First-principles data

gas-phase dissociative ionization e⁻ + Ni(CO)3(NCMe) → Ni(CO)2(NCMe) + CO⁺ + 2 e⁻, NCMe: acetonitrile | ωB97M-V//ωB97X-D3(BJ) (remark: not checked against measurements) | Eth (thermochemical, 0 K): 15.11 eV
La(Hf) substitutional point defect at the 180° domain wall with (010) wall plane in FE orthorhombic Pca2_1 HfO₂, tetragonal mode in antiphase across the wall, in-register polar layers (Pbca-like), -1 charge state, defect position (0, 0, 0) in nonpolar parent cell units, one defect every 53 Å² of wall, wall motion via oxygen crossing the cation layer | r2SCAN on r2SCAN+rVV10 geometries (remark: not checked against measurements) | ΔE‡ for motion of the undefected domain wall, same area of wall: 0.856 eV
Mn substituting for Ru at the Σ5 (310)[001] symmetric tilt grain boundary in CsCl-type RuAl, 3.55 solute atoms per nm² | LDA + Landauer transport (remark: the same calculation in r2SCAN missed its lab check on pure metals' clean boundaries; what a magnetic solute adds depends strongly on the functional; may not be converged) | solute contribution to the specific grain boundary resistance: -0.040 fΩ m² | AR: 2.18 fΩ m² | electron reflection coefficient R (mean): 74.1 % | area-normalised Landauer conductance, G/A: 0.3402 ×10¹⁵ S/m²
reaction Ti(N(CH3)2)2Cl2* → Ti(N(CH3)2)Cl2* + N(CH3)2* on Si-terminated C54-TiSi2(111) | harmonic transition-state theory on RPBE//rev-vdW-DF2 | log10 kb (s⁻¹ per site, unit coverages) at 300 °C: 8.9 | log10 of the reactive sticking coefficient at 300 °C: -12.0